vacuum-separated HfO$_{2}$ (011) slab containing 8 cation layers and constructed from the monoclinic structure (space group P21/c), surface oxygen replaced by fluorine (2 F per O), 3 O exchanged per side per 37 Å² by r²SCAN+rVV10 (remark: not checked against measurements) → effective coordination number in cation layer 1 (counted from the surface, mean of both faces) 6.0, effective coordination number in cation layer 2 (counted from the surface, mean of both faces) 6.9, effective coordination number in cation layer 3 (counted from the surface, mean of both faces) 6.7, effective coordination number in cation layer 4 (counted from the surface, mean of both faces) 6.8
vacuum-separated Hf$_{0.5}$Zr$_{0.5}$O$_{2}$ (010) slab containing 6 cation layers and constructed from the monoclinic structure (space group P21/c), alternating Hf and Zr planes, 1 HF adsorbed per 27 Å² cell on each surface by r²SCAN+rVV10 (remark: not checked against measurements) → effective coordination number in cation layer 1 (counted from the surface, mean of both faces) 6.2, effective coordination number in cation layer 2 (counted from the surface, mean of both faces) 6.7, effective coordination number in cation layer 3 (counted from the surface, mean of both faces) 6.8
a free-standing (110) film of 8 cation layers cut from monoclinic (P21/c) ZrO2, with 3 HF taken up on each face per 39 Å² cell by r²SCAN+rVV10 (remark: not checked against measurements) → effective coordination number in cation layer 1 (counted from the surface, mean of both faces) 6.4, effective coordination number in cation layer 2 (counted from the surface, mean of both faces) 6.7, effective coordination number in cation layer 3 (counted from the surface, mean of both faces) 6.7, effective coordination number in cation layer 4 (counted from the surface, mean of both faces) 6.7